Q: What does DFT-r2SCAN give for fluorine trapped by the molybdenum vacancy in MoP (P-6m2) (fluorine with 2 Mo and 4 P in its coordination shell)?
A: The d_min(F-Mo) is 2.12 angstrom, the d_min(F-P) is 2.47 angstrom and the F–vacancy distance (vacancy on the nearest ideal Mo site) is 1.52 angstrom.